Computed values

1. Al$_{2}$Ni$_{3}$ (No. 43): r²SCAN 3d-projected local density of states at the Fermi level per eV per nickel atom 0.56, 3p-projected local density of states at the Fermi level per eV per aluminum atom 0.27
2. PdTi$_{4}$V (No. 12): r²SCAN 3d-projected local density of states at the Fermi level per eV per titanium atom 0.66, 3d-projected local density of states at the Fermi level per eV per vanadium atom 0.31, 4d-projected local density of states at the Fermi level per eV per palladium atom 0.16
3. Ta$_{2}$TiZr (No. 216): r²SCAN 4d-projected local density of states at the Fermi level per eV per zirconium atom 1.02, 3d-projected local density of states at the Fermi level per eV per titanium atom 1.06, 5d-projected local density of states at the Fermi level per eV per tantalum atom 1.02
4. NbTe$_{2}$ (No. 166): r2SCAN+rVV10 4d-projected local density of states at the Fermi level per eV per niobium atom 0.73, 5s-projected local density of states at the Fermi level per eV per tellurium atom 0.009, 5p-projected local density of states at the Fermi level per eV per tellurium atom 0.16